Simulation summary

1. hexagonal ZnTi3N2 (zinc titanium nitride) (P63/mmc, #194): DFT (r2SCAN) formation enthalpy -1.41 eV per atom
2. orthorhombic CdAl2O4 (cadmium aluminum oxide) (Pnma, #62): DFT (r2SCAN) formation enthalpy -2.67 eV per atom [experiment: CdAl2O4 (cubic): formation enthalpy -1916.9 kJ/mol (298 K)]
3. trigonal Au7InGa3Rh3O14 (P-3, #147): DFT (r2SCAN) formation enthalpy -1.01 eV per atom
4. orthorhombic K2Hf3O6(O2) (Pmmn, #59): r2SCAN0 formation enthalpy -2.99 eV per atom
5. Sr2LaAl2NbO9 (P-3m1): hybrid DFT (HSE06) formation enthalpy -3.19 eV per atom
6. tetragonal intermetallic Na4AgAu (P4/mcc, #124): r2SCAN+rVV10 formation enthalpy -0.10 eV per atom
7. monoclinic Zr8Ta3SbO26 (C2, #5): DFT (r2SCAN) formation enthalpy -3.35 eV per atom
8. cubic Cd4SeS3 (P-43m, #215): hybrid DFT (HSE06) formation enthalpy -0.77 eV per atom
9. tetragonal MnFeAs: DFT (r2SCAN) formation enthalpy -0.29 eV per atom
10. Sr4ThRh4Ge4H5F (I-4m2): DFT (r2SCAN) formation enthalpy -1.03 eV per atom
11. orthorhombic Ra3Pd2S (radium palladium sulfide) (Cmmm, #65): DFT (r2SCAN) formation enthalpy -1.03 eV per atom
12. GeO2 (C2/m): B3LYP formation enthalpy -1.57 eV per atom [experiment: GeO2 (phase not stated): formation enthalpy -128.6 kcal/mol (298 K)]